bunsenite (NiO) by DFT-LDA → ε(0) 46.9; vs expt.: static permittivity = 11.8 (at 1 MHz, capacitance)